Simulation summary

atomic O adsorbed on Mo(110) precovered with 1.1 PhEt per nm², 1.75 nm² cell, PhEt: ethylbenzene / optB88-vdW//rev-vdW-DF2 (remark: the same calculation in rev-vdW-DF2 missed its lab check on clean surfaces; the clean surface's cell may differ in width) / ΔE_ads relative to the clean surface (positive = weaker adsorption): -0.03 eV